[r2SCAN] NH-decorated O vacancy near the interface of orthorhombic Hf0.5Zr0.5O2(100) on an amorphous SiO2 layer, in o-Hf0.5Zr0.5O2, 0.3 Å away from interface 1 (remark: one site in one model; shallow levels aren't counted; the passivant doesn't stay bonded at the defect; the defect moves or rebonds away from this site; includes a wider rearrangement of the stack; its depth differs with its charge): preferred charge state with EF at the top of the valence band of orthorhombic Hf0.5Zr0.5O2 = 5 e, stable charge q for EF at the CBM of orthorhombic Hf0.5Zr0.5O2 = 0.00 e